Q: What does r2SCAN+rVV10 give for Fm-3m YP(100) on Fd-3m PrPt2(100)?
A: The work of separation W_sep is 1.92 J m-2, the shortest interatomic distance across the interface is 2.36 Å and the Φ(YP) − Φ(PrPt₂) is -0.222 eV.

Task: estimate the r2SCAN+rVV10 result for cubic TiW(100) [bcc (100)] on α2-Ti₃Al(10-10).
Answer: work of separation W_sep 3.96 J m-2, shortest interatomic distance across the interface 2.48 Å and Φ(TiW) − Φ(Ti₃Al) 0.358 eV

Q: What does r2SCAN+rVV10 give for fluorite-type NiSi₂(111) on tetragonal HfH₂(101)?
A: The work of separation W_sep is 2.10 J m-2, the shortest interatomic distance across the interface is 2.55 Å and the Φ(NiSi₂) − Φ(HfH₂) is 0.941 eV.

Q: What does r2SCAN+rVV10 give for I-4 Ni3P(110) on I-42m Cu2HgGeS4(110) (remark: this method failed a lab check: work of separation)?
A: The work of separation W_sep is 1.32 J m-2.

Task: estimate the r2SCAN+rVV10 result for fcc Au(110) on antifluorite K₂Te(110), coincidence cell 2 (remark: this method failed a lab check: work of separation).
Answer: work of separation W_sep 1.04 J m-2

Q: What does r2SCAN+rVV10 give for double perovskite Ca₃WO₆(010) on tetragonal CuGaSe₂(110)?
A: The work of separation W_sep is 1.07 J m-2, the shortest interatomic distance across the interface is 1.85 Å and the interface dipole potential is -1.25 eV.

Task: estimate the r2SCAN+rVV10 result for Cc Cu2SiSe3(010) on P21/c SrNb2O6(010).
Answer: work of separation W_sep 0.682 J m-2, shortest interatomic distance across the interface 1.67 Å and interface dipole potential 1.00 eV

Task: estimate the r2SCAN+rVV10 result for bcc Ta(110) on fcc Al(110).
Answer: work of separation W_sep 3.84 J m-2, shortest interatomic distance across the interface 2.70 Å and Φ(Ta) − Φ(Al) 0.806 eV

Q: What does r2SCAN+rVV10 give for hexagonal Ta₂AlC(0001) on cubic ZnS(110) (remark: this method failed a lab check: work of separation)?
A: The work of separation W_sep is 2.71 J m-2.

Task: estimate the r2SCAN+rVV10 result for bcc Li(111) on hexagonal Co(0001).
Answer: work of separation W_sep 2.09 J m-2, shortest interatomic distance across the interface 2.54 Å and Φ(Li) − Φ(Co) -2.17 eV

Q: What does r2SCAN+rVV10 give for orthorhombic BaCO₃(101) on cubic CuCl(110)?
A: The work of separation W_sep is 0.362 J m-2, the shortest interatomic distance across the interface is 1.91 Å and the interface dipole potential is -0.931 eV.

Q: What does r2SCAN+rVV10 give for hexagonal BeO(11-20) on ε-GaSe(0001)?
A: The work of separation W_sep is 0.304 J m-2, the shortest interatomic distance across the interface is 3.11 Å and the interface dipole potential is 0.0825 eV.

Q: What does r2SCAN+rVV10 give for Pnma ZrGe(001) on Fd-3m YNi2(110)?
A: The work of separation W_sep is 3.18 J m-2, the shortest interatomic distance across the interface is 2.21 Å and the Φ(ZrGe) − Φ(YNi₂) is -0.207 eV.

Q: What does r2SCAN+rVV10 give for tetragonal NiF₂(110) on cubic Si(110), coincidence cell 2?
A: The work of separation W_sep is 1.43 J m-2, the shortest interatomic distance across the interface is 1.73 Å and the interface dipole potential is 0.786 eV.

Task: estimate the r2SCAN+rVV10 result for cubic Cs₂PbCl₆(111) on cubic CeO₂(111).
Answer: work of separation W_sep 0.373 J m-2, shortest interatomic distance across the interface 3.24 Å and interface dipole potential -0.650 eV

Q: What does r2SCAN+rVV10 give for tetragonal CoPt(100) on tetragonal HfO₂(100) (remark: this method failed a lab check: work of separation)?
A: The work of separation W_sep is 2.19 J m-2.

Task: estimate the r2SCAN+rVV10 result for F-43m InAs(110) on F-43m SiGe(110).
Answer: work of separation W_sep 1.45 J m-2, shortest interatomic distance across the interface 2.39 Å and interface dipole potential -0.572 eV

Q: What does r2SCAN+rVV10 give for hexagonal WC(11-20) on fcc Au(111)?
A: The work of separation W_sep is 3.08 J m-2, the shortest interatomic distance across the interface is 2.44 Å and the Φ(WC) − Φ(Au) is -0.522 eV.

Q: What does r2SCAN+rVV10 give for I4/m Zr5Te4(100) on P4mm PbTiO3(100) (remark: this method failed a lab check: work of separation)?
A: The work of separation W_sep is 0.459 J m-2.

Task: estimate the r2SCAN+rVV10 result for cubic MgAl₂O₄(111) on hexagonal MoS₂(0001).
Answer: work of separation W_sep 0.913 J m-2, shortest interatomic distance across the interface 2.33 Å and interface dipole potential -0.902 eV

Task: estimate the r2SCAN+rVV10 result for monoclinic HfTe₃(001) on cubic ScAl₃(100).
Answer: work of separation W_sep 1.01 J m-2, shortest interatomic distance across the interface 2.98 Å and Φ(HfTe₃) − Φ(ScAl₃) 1.03 eV

Task: estimate the r2SCAN+rVV10 result for monoclinic NbAs₂(001) on palmierite-type Ba₃P₂O₈(0001) (remark: this method failed a lab check: work of separation).
Answer: work of separation W_sep 0.783 J m-2

Q: What does r2SCAN+rVV10 give for cubic AcH₂(110) on tetragonal CuAlSe₂(101) (remark: this method failed a lab check: work of separation)?
A: The work of separation W_sep is 1.51 J m-2.

Q: What does r2SCAN+rVV10 give for Fm-3m TiN(100) on I41/a SrAu2O4(101) (remark: this method failed a lab check: work of separation)?
A: The work of separation W_sep is 2.85 J m-2.

Task: estimate the r2SCAN+rVV10 result for Fm-3m Ag(110) on Fm-3m ZrO2(110) (remark: this method failed a lab check: work of separation).
Answer: work of separation W_sep 0.907 J m-2

Task: estimate the r2SCAN+rVV10 result for Fm-3m Yb(111) on I4/mmm Ca4P2O(001) (remark: this method failed a lab check: work of separation).
Answer: work of separation W_sep 0.818 J m-2

Task: estimate the r2SCAN+rVV10 result for Pnma TiSi(110) on P-4m2 InGaAs2(100) [zincblende (110)] (remark: this method failed a lab check: work of separation).
Answer: work of separation W_sep 1.45 J m-2

Task: estimate the r2SCAN+rVV10 result for R-3m PtCoO2(0001) on Fd-3m LaNi2(111).
Answer: work of separation W_sep 4.61 J m-2, shortest interatomic distance across the interface 2.51 Å and Φ(PtCoO₂) − Φ(LaNi₂) 1.73 eV

Task: estimate the r2SCAN+rVV10 result for trigonal Sc₂C(01-11) on tetragonal BaS₃(100) (remark: this method failed a lab check: work of separation).
Answer: work of separation W_sep 2.99 J m-2

Q: What does r2SCAN+rVV10 give for Pcca BiGaO3(001) on Fm-3m LuN(100)?
A: The work of separation W_sep is 0.928 J m-2, the shortest interatomic distance across the interface is 2.15 Å and the interface dipole potential is 1.07 eV.

Task: estimate the r2SCAN+rVV10 result for C40 NbGe₂(0001) on orthorhombic SiSe₂(010) (remark: this method failed a lab check: work of separation).
Answer: work of separation W_sep 0.798 J m-2

Task: estimate the r2SCAN+rVV10 result for trigonal Sc₂C(0001) on rhombohedral InSe(0001) (remark: this method failed a lab check: work of separation).
Answer: work of separation W_sep 2.08 J m-2